Computed values

| Formula | Symmetry | Case | Theory | Result |
|---|---|---|---|---|
| RhNb | P2/m, #10 | - | DFT (r2SCAN) | lowest Γ-point phonon frequency excluding acoustic modes (imaginary reported as negative) 73.23 cm-1 |
| InCu$_2$LaO$_4$ | P-3m1, #164 | -1.5% equibiaxial strain in (0001) | HISS+SOC | lowest Γ-point phonon frequency excluding acoustic modes (imaginary reported as negative) 33.77 cm-1 |
| IrBaAgH$_6$ | F-43m, #216 | at the lattice parameters of NaBaIrH$_6$ | DFT-PBEsol | lowest Γ-point phonon frequency excluding acoustic modes (imaginary reported as negative) -45.86 cm-1; ε$_∞$ (isotropic average) 5.027; long-wavelength index of refraction (isotropic average) 2.242; linear birefringence (e-ray index minus o-ray index) 0.000 |
| Cd4SSeTe2 | R3m | +0.5% biaxial strain in the (0001) plane | DFT (r2SCAN) | lowest Γ-point phonon frequency excluding acoustic modes (imaginary reported as negative) 24.16 cm-1 |